Calculated properties

Within rev-vdW-DF2, a substitutional Al impurity at the Sn site in CaSnSr2Te4 in P2/m (1/4 substitution) is found to have a net magnetic moment of the simulation cell (spin only) of 0.901 Bohr magnetons and a largest single-site spin moment (m_max) of 0.162 Bohr magnetons.
MgNi4Sc5 in P4/mmm was studied in GGA-PBEsol (remark: without LO-TO splitting), where its ω_max(Γ) equals 299 1/cm.
The (010) surface of ordered Ta0.5Nb0.5P in Pc (film thickness 4.7 Å) was studied in r²SCAN, where its E_surf equals 2.1 J m-2.
The (100) surface of W2RuNi in I4/mmm (7.6 Å film) was studied in r²SCAN, where its density of states N(E) averaged over approximately E_F ± 0.2 eV equals 0.777 states/eV per atom.
A substitutional N impurity at the O site (next to 2 Al, 1 Fe and 1 Mg) in AlFeMgO4 in Imma (1/16 substitution) was studied in GGA-PBEsol, where its substitution energy equals 4.5 eV.
A substitutional Si impurity at the Ge site in GeHfPt in Pnma (1/8 substitution) was studied in GAM, where its substitution energy equals -1.1 eV.
Within MACE-MPA-0 (machine-learned potential), CoIr8Rh2 in C2/m is found to have a ΔE_f of 0.0 eV atom⁻¹.
Within r²SCAN, the neutral Cr vacancy in Cr3Nb2Si in P6_3/mmc (vs. pure elements, 36 atoms/cell) is found to have a defect formation enthalpy ΔH_f of 3.1 eV.
A substitutional Pb impurity at the Sn site in thoreaulite (O6SnTa2) (1/4 substitution) was studied in HSE06, where its a equals 17.30 Å, its unit-cell parameter b equals 4.870 Å, its lattice parameter c equals 5.573 Å, its mean dopant–neighbour distance over the 4 closest atoms equals 2.417 Å and its ΔV_atom/V_atom equals 0.377 %.
Within GGA-PBEsol, a (100)-oriented film of Ca2MgPt2 (thickness of about 9 Å, with substitution of the outermost Ca by Ba) is found to have a work function of 2.4 eV.
Within HSE06, a substitutional Pb impurity at the Ga site in GaKPo2 in I4/mcm (1/8 substitution) (remark: doubtful) is found to have a net magnetic moment of the simulation cell (spin only) of 1 Bohr magnetons.
A substitutional Zn impurity at the In site (site 1 of 4) in AlAs3In2 in P1 (1/12 substitution) was studied in HSE06, where its calculated widest DOS gap near the Fermi level E_F equals 1.035 eV and its calculated HOMO-LUMO energy gap ΔE_HL equals 0.000 eV.